First-principles data

revPBE gives the (100) surface of SrPbZrTiO6 (I-4) (11.4 Å film) an ionization energy of 5.55 eV.

Experimentally, GaN (P63mc) has an ionisation energy of 7.5 eV (p-type; sum of electron affinity and band gap). DFT-PBE gives zinc-blende gallium(III) nitride (110) (6.4 Å slab) an ionization energy of 5.77 eV.

DFT-r2SCAN predicts that Cd2HgS2Te (11-20) (P3m1) (8.6 Å slab) has an ionization energy of 5.80 eV.

PBE0@PBE predicts that a (001) film of ZrGeO4 (about 10 Å thick, with S for the outermost O) has an ionization energy of 6.95 eV.

HSE06@PBE gives Ca2SbCl (11-20) (P3m1) (11.4 Å slab) an ionization energy of 4.28 eV.

DFT-r2SCAN gives the (100) facet of AgInSe2 (silver indium diselenide) (P4/nmm) (3.9 Å slab) an ionization energy of 4.52 eV.

DFT (LDA) gives monoclinic gallium sesquisulfide (010) (6.3 Å slab) an ionization energy of 6.57 eV.

Experimentally, SnS2 (P-3m1) has an ionisation energy of 6.44 eV (single crystal, 300 K, slight surface contamination, possible band bending, XPS). r2SCAN+rVV10 predicts that a sheet of 2H-SnS2 (P-3m1) (2 layers) has an ionization energy of 7.08 eV.

HSE06@PBE predicts that the (11-20) facet of lead magnesium selenide PbMgSe2 (R-3m) (4.1 Å slab) has an ionization energy of 5.78 eV.

PBE+D3(BJ) predicts that ordered Cs0.5K0.5Br (11-20) (P-3m1) (9.4 Å slab) has an ionization energy of 5.73 eV.

PBEsol+D3(BJ) gives B1 lithium hydride (001) (22.1 Å slab) an ionization energy of 3.86 eV.

DFT-PBE predicts that a sheet of 2H-cadmium(II) iodide (P-3m1) (2L) has an ionization energy of 6.25 eV.